Computed values

Compound  Symmetry  System  Method  Remark  Result  experimental value
Rh2Cu3Pt3  C222  on the lattice of Rh2Ir3Pt3  DFT-PBEsol  -  density of states within about 0.2 eV of the Fermi level 1.337 states/eV per atom  -
monoclinic zirconium titanium oxide ZrTi3O8  Pm, no. 6  +1.2% [010] uniaxial strain  WC  -  mean electron mass 3.43 m_e  -
Mg2TaO3  P-3m1  -  DFT (LDA)  -  volume 9 Å³/atom  -
hexagonal URhAl intermetallic  P-62m, no. 189  -  DFT (LDA)  -  density of states within about 0.2 eV of the Fermi level 1.836 states/eV per atom; spin polarisation near the Fermi level 49.70 %; largest spin moment on one atom 1.420 μB  ordered moment 0.94 μB (ZrNiAl type, for U, polarized neutron diffraction)
orthorhombic U4B3C5  Pmm2, no. 25  -  r2SCAN+SOC  -  density of states within about 0.4 eV of the Fermi level 1.273 states/eV per atom  -
tetragonal Hf8Ru3Pd intermetallic  P4/mmm, no. 123  -  DFT-HSE06  -  volume 19 Å³/atom  -
triclinic CuS2C2O6F6  P-1, no. 2  -  r2SCAN+D3(BJ)  -  longest distance from S to its first shell of neighbours 1.461 Å  -
monoclinic Pd3Fe7 intermetallic  C2/m, no. 12  -  DFT-r2SCAN  -  net moment 2.2 μB/atom  -
tetragonal CrNi7 intermetallic  P4/mmm, no. 123  -  PET-OMat-S (machine-learned potential)  -  shear modulus (Hill average) 92.20 GPa; Young's modulus (Hill average) 238.2 GPa; elastic constant C11 342.7 GPa; elastic constant C12 79.89 GPa; elastic constant C13 153.4 GPa; elastic constant C33 260.3 GPa  -
tetragonal FePt5 intermetallic  P4/mmm, no. 123  -  TM  -  energy of formation -0.1 eV/atom  -
monoclinic IrSeSO8  Cm, no. 8  -  rev-vdW-DF2  -  energy of formation -0.8 eV/atom  -
orthorhombic CrSbO4  Cmmm, no. 65  -  CHGNet 0.3.0 (machine-learned potential)  without LO-TO splitting  top optical phonon 709 cm-1  -
orthorhombic CoNi2 intermetallic  Cmcm, no. 63  -  MACE-MPA-0 (machine-learned potential)  -  lowest optical phonon at the zone centre (negative if imaginary) 171.9 cm⁻¹  -
C4H6N4O3S2  P-1  at 1 GPa  N12  -  mean electron mass 3.00 m_e  -
rhombohedral BaLaPSe  R3m, no. 160  -  MACE-MPA-0+D3(BJ) (machine-learned potential)  -  volume 31 Å³/atom  -
monoclinic NbAl6 intermetallic  C2/m, no. 12  +1.6% [001] uniaxial strain  DFT-r2SCAN  -  volume 16 Å³/atom  -
tetragonal scandium indium gallium nitride Sc2InGa2N5  I4mm, no. 107  -  SOGGA11  -  calculated smallest direct gap 0.687 eV  -
orthorhombic Cu2PtNiAl4 intermetallic  Imma, no. 74  -  r2SCAN+rVV10  -  energy of formation -0.6 eV/atom  -
tetragonal cobalt nickel phosphide CoNiP  P4/nmm, no. 129  -  RPA@r2SCAN  doubtful: it includes the strain energy of another functional's geometry  energy of formation -0.4 eV/atom  -
HfMo3Se2Te6  P3m1  -2.4% uniaxial strain along [0001]  DFT-HSE06  -  calculated band gap 0.0 eV  -
tetragonal yttrium cobalt nickel silicide Y2CoNi4Si3  P-4m2, no. 115  at 6 GPa  DFT-r2SCAN  -  volume 14 Å³/atom  -
chloranil (C6Cl4O2)  -  -  HSE06+D3(BJ)  doubtful  mean electron mass 3.86 m_e  -
cubic Cr3In intermetallic  Pm-3n, no. 223  -  LAK  -  density of states within about 0.2 eV of the Fermi level 0.912 states/eV per atom  -
trigonal SnPt4S7Se3  P3m1, no. 156  -  OFR2  doubtful: the gap is so narrow that the bands may be crossed or inverted  calculated band gap 0.1 eV  -
orthorhombic TaVMo intermetallic  Imma, no. 74  shear strain of +1.2% between the [010] and [001] directions  TM  -  density of states within about 0.2 eV of the Fermi level 0.469 states/eV per atom  -
hexagonal tungsten molybdenum selenide W2MoSe6  P-6m2, no. 187  at 1.5 GPa  r2SCAN+rVV10  -  calculated band gap 1.0 eV  -
orthorhombic copper zinc zirconium selenide Cu2ZnZrSe4  Aem2, no. 39  -  PET-OMat-S (machine-learned potential)  -  energy of formation -0.6 eV/atom  -
orthorhombic Ba3GeAlSn2  Imm2, no. 44  -4.5% strain along the [100] axis, no transverse cell relaxation  DFT-HSE06  -  calculated band gap 0.0 eV  -
NbMnAs  P-62m  -  PBEsol+DMFT  not the ground state  largest lasting moment of a d shell in the paramagnet 1.629 μB; largest instantaneous moment of a d shell 2.453 μB  -
rhombohedral beryllium mercury zinc sulfide BeHgZn2S4  R3m, no. 160  -  DFT-PBEsol  -  elastic constant C13 50.42 GPa; elastic constant C33 157.3 GPa; elastic constant C44 28.35 GPa; Poisson's ratio (Hill average) 0.320; longitudinal speed of sound in a polycrystal 4.793 km/s; transverse speed of sound in a polycrystal 2.467 km/s  -
In2Sb4O8BrCl  I4/mmm  -  AM05  -  mean electron mass 0.23 m_e  -
orthorhombic HgGeTe  Pmn2_1, no. 31  at the lattice parameters of HgGeSe  DFT-r2SCAN  doubtful: it relaxed to a cell whose proportions differ from the given one's by over 8%  calculated band gap 0.0 eV  -